DFT results

We ran LAK on r2SCAN geometries on an O atom (bonded to 2 Ga and 1 Zn at 1.84 to 2.05 Å) in low-density a-InGaZnO4 (ρ = 5.53 g/cm³) (defect-free quenched configuration #4) (remark: such values missed their lab check; a learned potential made the glass) and found that its C_Q (e²qQ/h) of ¹⁷O is 4.54 MHz.